* TiTa$_2$S$_6$ (P$\bar{3}$1m): vdW-DF-cx magnetic moment per atom 0.00 Bohr magnetons per atom
* Zr$_5$Os (Pmmn): r2SCAN+rVV10 magnetic moment per atom 0.00 Bohr magnetons per atom
* Pb3IBrF4 (I4mm): r2SCAN+rVV10 magnetic moment per atom 0.00 Bohr magnetons per atom
* Sr3Au2O6 (Pmmm): r²SCAN magnetic moment per atom 0.00 Bohr magnetons per atom
* Na5F7 (R-3m): LDA magnetic moment per atom 0.00 Bohr magnetons per atom
* Co3PtN (Pm-3m): r²SCAN magnetic moment per atom 1.12 Bohr magnetons per atom
* Hf$_3$NbTc$_2$Ge$_3$ (Amm2): GGA-PBEsol magnetic moment per atom 0.00 Bohr magnetons per atom
* Cs$_2$(HF$_2$)Br (P4/mmm): r2SCAN+rVV10 magnetic moment per atom 0.00 Bohr magnetons per atom
* NH$_4$Cl$_3$ (P$\bar{4}$2m): optB86b-vdW magnetic moment per atom 0.00 Bohr magnetons per atom
* Pd$_2$Se$_2$S (Cmc2$_1$): r2SCAN+rVV10 magnetic moment per atom 0.00 Bohr magnetons per atom
* Li3Pt4Al (P-6m2): r²SCAN magnetic moment per atom 0.00 Bohr magnetons per atom
* SrGeF$_4$ (P4/nmm): r²SCAN magnetic moment per atom 0.00 Bohr magnetons per atom
* Ba2AlSi3 (P-6m2): r²SCAN magnetic moment per atom 0.00 Bohr magnetons per atom
* Li$_{16}$Nd$_5$S$_4$Cl$_{23}$ (F$\bar{4}$3m): r2SCAN+rVV10 (remark: 4f moments left out) magnetic moment per atom 0.00 Bohr magnetons per atom
* PtSbP (Pca2$_1$): r²SCAN magnetic moment per atom 0.00 Bohr magnetons per atom
* tetragonal BPt3Sm (#99): r²SCAN (remark: 4f moments left out) magnetic moment per atom 0.00 Bohr magnetons per atom
* RbSb$_3$Te$_5$ (Pnma): r2SCAN+rVV10 magnetic moment per atom 0.00 Bohr magnetons per atom
* LiCrS$_2$ (I4$_1$/amd): r2SCAN+rVV10 magnetic moment per atom 0.00 Bohr magnetons per atom
* LaRh$_5$Pd$_2$Ga$_9$ (I4mm): r²SCAN magnetic moment per atom 0.00 Bohr magnetons per atom
* Pb$_2$V$_2$O$_7$ (P$\bar{1}$): r2SCAN+rVV10 magnetic moment per atom 0.00 Bohr magnetons per atom
* Sc$_2$Ga$_5$Sn (P4/mmm): r²SCAN magnetic moment per atom 0.00 Bohr magnetons per atom
* Sr4TlGe3 (Imm2): r²SCAN magnetic moment per atom 0.00 Bohr magnetons per atom
* ZnInPS (R3m): HSE magnetic moment per atom 0.00 Bohr magnetons per atom
* CuAl (Pm$\bar{3}$m): GGA-PBEsol magnetic moment per atom 0.00 Bohr magnetons per atom